A Fe(Rh) center in cubic HfZrMoRh (F-43m, no. 216) (1 in 8) was studied in HSE, where its substitution energy equals 2.14 eV.